First-principles data

Task: estimate the DFT (PBE) result for tetragonal Ba3HfSn2O9 [P4/mmm, no. 123] (under an applied pressure of 3 GPa).
Answer: calculated band gap 1.56 eV

Task: estimate the DFT (PBE) result for tetragonal Sc2AsPO8 [I-4m2, no. 119] (+2% uniaxial deformation along [100]).
Answer: calculated band gap 3.85 eV

Q: What does GW (G0W0@PBE) give for tetragonal GeS2 [I-42d, no. 122]?
A: The calculated band gap is 3.49 eV.
When GeS2 (amorphous, glass) is measured, the optical gap is 3.2 eV (approximate).

Task: estimate the PW91 result for rhombohedral Ru2N [R-3m, no. 166] (applied [0001]–[1-100] shear of +1.8%).
Answer: calculated band gap 0.00 eV

Task: estimate the DFT (PBEsol) result for orthorhombic Pt10Zn3Sn3 [Amm2, no. 38] (+2.4% equibiaxial strain in (100)).
Answer: calculated band gap 0.00 eV

Task: estimate the HSE06@PBE result for monoclinic ordered In0.8Ga0.2P0.8As0.2 [Cm, no. 8] (-1% equibiaxial strain in (001)) (remark: doubtful: the k-mesh, or the interpolation on it, may be too coarse).
Answer: calculated band gap 1.20 eV

Q: What does DFT (PBEsol) give for monoclinic Sb4P3I3 [Pm, no. 6] (under an applied pressure of 2 GPa)?
A: The calculated band gap is 0.00 eV.

Q: What does DFT (PBE) give for rhombohedral ScTlSe2 [R-3m, no. 166]?
A: The calculated band gap is 0.39 eV.

Q: What does DFT (PBEsol) give for orthorhombic ordered Ta0.5Nb0.5As0.5P0.5 [Imm2, no. 44] (+0.75% equibiaxial strain in (001))?
A: The calculated band gap is 0.00 eV.

Task: estimate the DFT-LDA result for trigonal ScGaS3 [P3m1, no. 156] (under an applied pressure of 1.5 GPa).
Answer: calculated band gap 1.18 eV

Q: What does HSE06@PBE give for monoclinic ordered GeS0.125Se0.375Te0.5 [Pm, no. 6] (+2.4% [010] uniaxial strain, lateral dimensions fixed)?
A: The calculated band gap is 0.85 eV.

Q: What does DFT-LDA give for trigonal MgZn2S3 [P3m1, no. 156] (+1% equibiaxial strain in (0001))?
A: The calculated band gap is 2.24 eV.